Q: What does r²SCAN give for Ga$_3$AlNP$_3$ in Amm2?
A: The ΔE$_f$ is -0.49 eV atom⁻¹.